First-principles data

formula	space group	system	theory	remark	result
lutetium vanadate (LuVO4)	C2/c, monoclinic	Sn_Lu center, substituted fraction x = 1/4	HSE	doubtful: it includes the strain energy of another functional's geometry	substitution energy 7.68 eV
Ba3Ti2PbO9	P-3m1, trigonal	N_O center (next to 2 Ti), substituted fraction x = 1/18	r²SCAN	doubtful: it includes the strain energy of another functional's geometry	substitution energy 5.27 eV
La7BiSb2N2	I4/mmm, tetragonal	F_N center, with 25% fluorine	GGA-PBEsol	-	near-Fermi-level density of states (DOS, window half-width ≈ 0.4 eV) 0.869 states/eV per atom
Ga6N4PAs	P3m1, trigonal	Fe_Ga center (site 5 of 6), substituted fraction x = 1/18	GGA-PBEsol	doubtful: the moment doesn't fit the electron count, so bands are partly filled on this k-mesh	calculated ε(lowest unoccupied) − ε(highest occupied) 0.000 eV